Simulation summary

We ran DFT (r2SCAN) on Ti5Se8 (space group C2/m) and found that its elastic constant C11 is 105 GPa, its elastic constant C12 is 35.8 GPa, its elastic constant C13 is 33.7 GPa, its elastic constant C22 is 116 GPa, its elastic constant C23 is 26.9 GPa and its elastic constant C33 is 127 GPa. When Zr6NbIn5 (space group Cmmm) is calculated with DFT (r2SCAN), the formation enthalpy is -0.35 eV atom⁻¹.